According to r2SCAN, Sc₄RhAl₁₂ in Im3̄m has a reflectance at a wavelength of 450 nm of 56 %, a reflectance at a wavelength of 550 nm of 59 %, a reflectance at a wavelength of 633 nm of 56 % and a reflectance at a wavelength of 650 nm of 56 %. At the r2SCAN level, Sr₂MgIr₂ in Immm shows a reflectance at a wavelength of 450 nm of 41 %, a reflectance at a wavelength of 550 nm of 45 %, a reflectance at a wavelength of 633 nm of 47 % and a reflectance at a wavelength of 650 nm of 47 %. At the r2SCAN level, SrCu2GeSi in I4mm shows a reflectance at a wavelength of 450 nm of 40 %, a reflectance at a wavelength of 550 nm of 39 %, a reflectance at a wavelength of 633 nm of 35 % and a reflectance at a wavelength of 650 nm of 37 %. According to r2SCAN, Sc2Ru5B2Sb in P4/mbm has a reflectance at a wavelength of 450 nm of 48 %, a reflectance at a wavelength of 550 nm of 43 %, a reflectance at a wavelength of 633 nm of 42 % and a reflectance at a wavelength of 650 nm of 42 %. According to r²SCAN+rVV10, AuInSb in P3m1 has a reflectance at a wavelength of 450 nm of 81 %, a reflectance at a wavelength of 550 nm of 78 %, a reflectance at a wavelength of 633 nm of 78 % and a reflectance at a wavelength of 650 nm of 78 %. At the r2SCAN level, Nb4VB6 in Cmmm shows a reflectance at a wavelength of 450 nm of 49 %, a reflectance at a wavelength of 550 nm of 50 %, a reflectance at a wavelength of 633 nm of 53 % and a reflectance at a wavelength of 650 nm of 53 %. According to r2SCAN, Sc₃NiAg in Fmmm has a reflectance at a wavelength of 450 nm of 43 %, a reflectance at a wavelength of 550 nm of 43 %, a reflectance at a wavelength of 633 nm of 54 % and a reflectance at a wavelength of 650 nm of 55 %. According to r2SCAN, La₂Ni₄PdSi₃ in P4̄m2 has a reflectance at a wavelength of 450 nm of 46 %, a reflectance at a wavelength of 550 nm of 51 %, a reflectance at a wavelength of 633 nm of 57 % and a reflectance at a wavelength of 650 nm of 57 %. At the r2SCAN level, Y₃Zn₂Ge₄ in C2/m shows a reflectance at a wavelength of 450 nm of 51 %, a reflectance at a wavelength of 550 nm of 52 %, a reflectance at a wavelength of 633 nm of 52 % and a reflectance at a wavelength of 650 nm of 52 %. According to r2SCAN, Zr₂Ni₃Si₅ in Ibam has a reflectance at a wavelength of 450 nm of 48 %, a reflectance at a wavelength of 550 nm of 50 %, a reflectance at a wavelength of 633 nm of 53 % and a reflectance at a wavelength of 650 nm of 53 %. According to r2SCAN, SrAg₇Zn₅ in Imm2 has a reflectance at a wavelength of 450 nm of 76 %, a reflectance at a wavelength of 550 nm of 79 %, a reflectance at a wavelength of 633 nm of 81 % and a reflectance at a wavelength of 650 nm of 82 %. At the r2SCAN level, LaNb₂N₄ in Cmcm shows a reflectance at a wavelength of 450 nm of 36 %, a reflectance at a wavelength of 550 nm of 35 %, a reflectance at a wavelength of 633 nm of 38 % and a reflectance at a wavelength of 650 nm of 37 %. At the r2SCAN level, TiTa₃Cr₈ in R3m shows a reflectance at a wavelength of 450 nm of 65 %, a reflectance at a wavelength of 550 nm of 66 %, a reflectance at a wavelength of 633 nm of 66 % and a reflectance at a wavelength of 650 nm of 66 %. According to r2SCAN, AgCuS₂ in Pmmm has a reflectance at a wavelength of 450 nm of 26 %, a reflectance at a wavelength of 550 nm of 33 %, a reflectance at a wavelength of 633 nm of 35 % and a reflectance at a wavelength of 650 nm of 33 %. According to r2SCAN, Mg₃Pd in Cmcm has a reflectance at a wavelength of 450 nm of 80 %, a reflectance at a wavelength of 550 nm of 84 %, a reflectance at a wavelength of 633 nm of 82 % and a reflectance at a wavelength of 650 nm of 82 %. At the r2SCAN level, YTiP₂ in R3̄m shows a reflectance at a wavelength of 450 nm of 43 %, a reflectance at a wavelength of 550 nm of 39 %, a reflectance at a wavelength of 633 nm of 40 % and a reflectance at a wavelength of 650 nm of 40 %. According to r2SCAN, SrIr₆SiSb₃ in P6̄m2 has a reflectance at a wavelength of 450 nm of 52 %, a reflectance at a wavelength of 550 nm of 49 %, a reflectance at a wavelength of 633 nm of 49 % and a reflectance at a wavelength of 650 nm of 49 %. According to r2SCAN, Y₃Pt₂Ga₄ in C2/m has a reflectance at a wavelength of 450 nm of 48 %, a reflectance at a wavelength of 550 nm of 53 %, a reflectance at a wavelength of 633 nm of 58 % and a reflectance at a wavelength of 650 nm of 58 %. At the r2SCAN level, Pd5Cu2In in I4/mmm shows a reflectance at a wavelength of 450 nm of 57 %, a reflectance at a wavelength of 550 nm of 62 %, a reflectance at a wavelength of 633 nm of 64 % and a reflectance at a wavelength of 650 nm of 65 %. At the r²SCAN+rVV10 level, La₄GeSe₃ in I4/mmm shows a reflectance at a wavelength of 450 nm of 27 %, a reflectance at a wavelength of 550 nm of 28 %, a reflectance at a wavelength of 633 nm of 28 % and a reflectance at a wavelength of 650 nm of 29 %. At the r2SCAN level, LaNiGe in I41md shows a reflectance at a wavelength of 450 nm of 40 %, a reflectance at a wavelength of 550 nm of 47 %, a reflectance at a wavelength of 633 nm of 55 % and a reflectance at a wavelength of 650 nm of 57 %. At the r2SCAN level, Mg₄Rh in Pbam shows a reflectance at a wavelength of 450 nm of 58 %, a reflectance at a wavelength of 550 nm of 62 %, a reflectance at a wavelength of 633 nm of 61 % and a reflectance at a wavelength of 650 nm of 61 %. According to r2SCAN, BaHg2 in P6/mmm has a reflectance at a wavelength of 450 nm of 36 %, a reflectance at a wavelength of 550 nm of 48 %, a reflectance at a wavelength of 633 nm of 60 % and a reflectance at a wavelength of 650 nm of 62 %. At the r2SCAN level, Ni₃Be₂Si₂ in R3m shows a reflectance at a wavelength of 450 nm of 37 %, a reflectance at a wavelength of 550 nm of 51 %, a reflectance at a wavelength of 633 nm of 64 % and a reflectance at a wavelength of 650 nm of 65 %. At the r2SCAN level, Ca₃Zn₂Sn₇ in P2/m shows a reflectance at a wavelength of 450 nm of 60 %, a reflectance at a wavelength of 550 nm of 60 %, a reflectance at a wavelength of 633 nm of 67 % and a reflectance at a wavelength of 650 nm of 67 %. At the r2SCAN level, YTaPd₆ in P4/mmm shows a reflectance at a wavelength of 450 nm of 59 %, a reflectance at a wavelength of 550 nm of 62 %, a reflectance at a wavelength of 633 nm of 59 % and a reflectance at a wavelength of 650 nm of 59 %. According to r2SCAN, BaCa₂Zn₂ in Cmmm has a reflectance at a wavelength of 450 nm of 56 %, a reflectance at a wavelength of 550 nm of 64 %, a reflectance at a wavelength of 633 nm of 63 % and a reflectance at a wavelength of 650 nm of 63 %. According to r2SCAN, La2Ir4AuSn3 in P-4m2 has a reflectance at a wavelength of 450 nm of 51 %, a reflectance at a wavelength of 550 nm of 47 %, a reflectance at a wavelength of 633 nm of 53 % and a reflectance at a wavelength of 650 nm of 55 %. At the r2SCAN level, Zr₂Pt₉Sn in P4/mmm shows a reflectance at a wavelength of 450 nm of 61 %, a reflectance at a wavelength of 550 nm of 57 %, a reflectance at a wavelength of 633 nm of 58 % and a reflectance at a wavelength of 650 nm of 58 %. According to r2SCAN, Ca₃In₁₁ in Immm has a reflectance at a wavelength of 450 nm of 72 %, a reflectance at a wavelength of 550 nm of 71 %, a reflectance at a wavelength of 633 nm of 68 % and a reflectance at a wavelength of 650 nm of 68 %. At the r2SCAN level, Fr2Rh3O4 in Fmmm shows a reflectance at a wavelength of 450 nm of 8 %, a reflectance at a wavelength of 550 nm of 27 %, a reflectance at a wavelength of 633 nm of 35 % and a reflectance at a wavelength of 650 nm of 35 %. At the r2SCAN level, Mg3Pt in P63cm shows a reflectance at a wavelength of 450 nm of 65 %, a reflectance at a wavelength of 550 nm of 64 %, a reflectance at a wavelength of 633 nm of 63 % and a reflectance at a wavelength of 650 nm of 63 %.